Cu₇Na₃S₇ [R3m, rhombohedral]
functional: r2SCAN
magnetization M: 0.0 Bohr magnetons per atom

LuO₂H [P2₁/c, monoclinic]
functional: HSE06
magnetization M: 0.0 Bohr magnetons per atom

wurtsalt ZrZnN₂
functional: r2SCAN
magnetization M: 0.0 Bohr magnetons per atom

NiSr₂SbO₆ [R3̄, rhombohedral]
functional: r2SCAN
magnetization M: 0.1 Bohr magnetons per atom

RbSnIBr2 [Pnma]
functional: r²SCAN+rVV10
magnetization M: 0.0 Bohr magnetons per atom

CaBiO2Br [P21/m]
functional: r²SCAN+rVV10
magnetization M: 0.0 Bohr magnetons per atom

LiInO2 [Fd-3m]
functional: r2SCAN
magnetization M: 0.0 Bohr magnetons per atom

Ba₂MgC₄O₁₀ [P1̄, triclinic]
functional: PBE0
magnetization M: 0.0 Bohr magnetons per atom

Be₂BO₃Br [R32, rhombohedral]
functional: PBE
magnetization M: 0.0 Bohr magnetons per atom

NiPtAl4 [R-3m]
functional: r2SCAN
magnetization M: 0.0 Bohr magnetons per atom

AuK [I4/mmm, tetragonal]
functional: rev-vdW-DF2
magnetization M: 0.0 Bohr magnetons per atom

Ce₄La₃O₁₀Te₂ [I4mm, tetragonal]
functional: PBE
magnetization M: 0.1 Bohr magnetons per atom

BeNbB₄ [Cmmm, orthorhombic]
functional: r2SCAN
magnetization M: 0.0 Bohr magnetons per atom

TaInS₃I [Pmmn, orthorhombic]
functional: r²SCAN+rVV10
remark: the magnetic order is undecided
magnetization M: 0.0 Bohr magnetons per atom

Pd₂AsSe₃ [P2₁, monoclinic]
functional: r2SCAN
magnetization M: 0.0 Bohr magnetons per atom

Na2CuAuBr6 [P1]
functional: r²SCAN+rVV10
magnetization M: 0.0 Bohr magnetons per atom

zinc blende MnTe
functional: r²SCAN+rVV10
magnetization M: 0.0 Bohr magnetons per atom

In₂FeZr₆ [P6̄2m, hexagonal]
functional: PBEsol
magnetization M: 0.0 Bohr magnetons per atom

CaPt6B4 [P-3m1]
functional: r2SCAN
magnetization M: 0.0 Bohr magnetons per atom

GaAuMg [P6̄2m, hexagonal]
functional: PBE
magnetization M: 0.0 Bohr magnetons per atom

ScRu2B3 [Cmcm]
functional: PBE
magnetization M: 0.0 Bohr magnetons per atom

CsScS₂O₈ [P3̄m1, trigonal]
functional: r2SCAN
magnetization M: 0.0 Bohr magnetons per atom

CsAuSb [C2/m]
functional: r2SCAN
magnetization M: 0.0 Bohr magnetons per atom

AlIrMg [Pnma, orthorhombic]
functional: r2SCAN
magnetization M: 0.0 Bohr magnetons per atom